DFT results

H-covered Si(001)-2×1, reaction SiH3CH3(g) + H* → SiH2CH3* + H2(g) (exchange with a surface group; the two bonds swap partners) at a surface Si atom, 2.36 nm² cell by r2SCAN+rVV10 => Si-Si distance at the transition state (a bond that the reaction forms) 2.65 Å, H-H distance at the transition state (a bond that the reaction forms) 1.13 Å, Si-H distance at the transition state (a bond that the reaction breaks, shorter of two) 1.70 Å, Si-H distance at the transition state (a bond that the reaction breaks, longer of two) 1.88 Å, lower limit for the imaginary reaction-coordinate frequency of the activated complex 1339 cm^-1